DFT results

amorphous InGaZnO4 with a low mass density of 5.24 g cm⁻³, In atom (bonded to 6 O; 2.59 Å from the defect) at an O vacancy holding two H (charge +2; as one H on metal and a hydroxyl; the missing O was bonded to 2 Ga and 2 Zn; nearest metals Ga at 1.8 Å, Ga at 1.9 Å, Zn at 2.6 Å, Zn at 3.4 Å and Zn at 3.6 Å) / r2SCAN meta-GGA (remark: not checked against measurements; a learned potential made the glass; includes a lasting rearrangement of the glass; without the cell's charged background, about 0.2 eV higher per unit of positive charge; with the core hole its sign may differ) / In 1s binding energy shift in the initial-state approximation, relative to the In mean in the pristine film: 0.07 eV / initial-state ΔBE(In 1s) vs. the same atom without the defect: -0.20 eV